{"compound": "Ni3S2", "space_group": "R32", "system": "Cl substituting for S, under -3% of biaxial strain in the (0001) plane, 7.14% Cl", "method": "LDA", "N(E) within ~0.4 eV of EF [states/eV per atom]": 0.528}